Formula, Case, Functional, Remark, Result
amorphous In2O3, "O atom (bonded to 4 In at 2.13 to 2.49 Å), defect-free, quenched sample 1", LAK on r²SCAN geometries, such values missed their lab check; a learned potential made the glass, ¹⁷O NMR quadrupolar coupling parameter C_Q 3.14 MHz
"Cl2/α-cristobalite SiO2(101), single-silanol density 4.9 nm⁻²", 0.61 intact molecules per nm², r²SCAN+rVV10, this method missed its lab check, adsorbate binding energy E_b (more negative = stronger binding) -0.36 eV
amorphous InGaZnO_x (In/Ga/Zn molar ratio 4/2/3), "32 In atoms, quenched, defect-free, sample ID 2", LAK on r²SCAN geometries, "such values missed their lab check, which had only other elements; a learned potential made the glass", mean absolute ¹¹⁵In NQCC (C_Q) over all In nuclei 202 MHz; ⟨abs(C_Q)⟩ of ¹¹⁵In over the 14 sites with 5 In–O bonds each 201 MHz; ⟨abs(C_Q)⟩ of ¹¹⁵In over the 16 sites with 6 In–O bonds each 191 MHz
"e + AcOH → OH + CH3CO+ + 2e (dissociative ionization, gas phase)", parent molecule: acetic acid, CCSD(T)//ωB97X-D3(BJ), -, thermochemical onset at 0 K 11.56 eV
O vacancy in low-density a-InGaZnO4 (density 5.53 g/cm³), "E_F at CBM, ½O2 as reference state, 168-atom structure no. 2", DD-PBE0, a learned potential made the glass; not checked against measurements, "sum of the lowest formation energy and the long-range migration barrier, charge +2 5.09 eV"
beta-gallium oxide, "Zn(Ga)-C(O) complex, charge +3, at a 4-fold site of Ga and a 3-fold site of O, C1 symmetry, local vibrational mode: the highest of 3, mainly a stretch of O-C", r²SCAN, "its lab check passed, but had no case like this", "harmonic vibrational frequency 1497 1/cm; harmonic wavenumber ν̃ with the defect's carbon-12 atom replaced by carbon-13 1454 1/cm; ω_harm (¹⁶O→¹⁸O, one O at 1.27 Å from defect C) 1481 1/cm"
"Si-terminated CaF2-type CoSi2(111) with randomly deposited, annealed F at a coverage of 8.2 atoms nm⁻²", "2-sample average, termination cut with the top plane 0.77 Å above the next (Co) plane, 147 Å² surface supercell", r²SCAN, -, average Co–F bond length between deposited atoms and the substrate 2.22 Å; average Si–F bond length between deposited atoms and the substrate 1.60 Å
β-Si3N4(0001) slab carrying 6.0 OH and 6.0 NH surface groups per nm², "pyridine adsorbed, A = 1.50 nm² per cell", r²SCAN+rVV10, not checked against measurements; the slab has a lower form, "adsorption energy of the intact molecule, negative when bound -0.80 eV"
gas-phase dissociative electron attachment e⁻ + CrMe2 → CrMe + CH3⁻, -, r²SCAN-D4//ωB97X-D3(BJ), not checked against measurements, thermochemical onset at 0 K 2.06 eV
an O vacancy with added 2 F near the interface of amorphous SiO2 on amorphous InGaZnO4 (model 2), 5.7 Å into the amorphous SiO2 from interface 2, HSE, one site in one model; not checked against measurements, "E_B (positive = exothermic binding) from 2 atomic F, same charge 0 on both sides of the reaction 11.67 eV; binding energy against dissociation into 2 free F atoms (positive = bound), at E_F = E_V of amorphous InGaZnO4 6.53 eV; binding energy of 2 F relative to free atoms (positive = bound), with the Fermi level at midgap of amorphous InGaZnO4 9.15 eV; binding energy against dissociation into 2 free F atoms (positive = bound), at E_F = E_C of amorphous InGaZnO4 11.67 eV"
(110)-oriented germanium in which every top surface atom carries one H atom, "etch step (*Ge)(*GeH)2GeH + HBr(g) → (*Ge)(*GeH)2GeBr + H2(g) (HBr replacing H), simulation cell of 1.36 nm²", transition-state theory on rev-vdW-DF2//r²SCAN+rVV10, r2SCAN+rVV10 missed its lab check on barriers, log10 of the rate of passage through the TS in s⁻¹ per free site from the gas-phase reactant at 1 Torr and 25 °C -10.7; log10 of the rate of passage through the TS in s⁻¹ per free site from the gas-phase reactant at 1 Torr and 250 °C -4.6; log10 of the rate of passage through the TS in s⁻¹ per free site from the gas-phase reactant at 1 Torr and 600 °C -1.3; log₁₀[k(25 °C)/s⁻¹] for reaction from the adsorbed complex -3.7; log₁₀[k(250 °C)/s⁻¹] for reaction from the adsorbed complex 3.3
aqueous cleavage of the Si-N bond of Si(NH2)2F-NHSiH3 (a cluster model of silicon nitride) by HO2⁻ (keeping its O-O bond), "microsolvated by 3 extra waters, 1 mol/L etchant, associative route", ωB97M-V/SMD//B3LYP-D4, this method missed its lab check, "Gibbs free energy of the reactant complex relative to the separated reactants at 25 °C 13.2 kJ mol⁻¹; Gibbs free energy change at 25 °C from the separated reactants to transition state 1 (Si-O bond-forming step) 30.3 kJ mol⁻¹; ΔG for forming the first intermediate, an adduct, from the separate reactants at 25 °C -9.8 kJ mol⁻¹; free energy of intermediate 2 (an adduct) with respect to the isolated reactants at 25 °C 29.5 kJ mol⁻¹; free energy of the third transition state (Si-N bond breaking) with respect to the isolated reactants at 25 °C 36.1 kJ mol⁻¹; ΔG of the product complex vs. separated reactants (25 °C) -28.2 kJ mol⁻¹"